{"compound": "trigonal KNaPt4Al8", "space_group": "P3m1, no. 156", "method": "DFT (r2SCAN)", "V/N [Å^3/atom]": 21.4}
{"compound": "tetragonal Li4HgCd3S6", "space_group": "P42cm, no. 101", "method": "hybrid DFT (HSE06)", "computed minimum direct energy gap [eV]": 2.43, "computed SOC-corrected band gap [eV]": 2.42}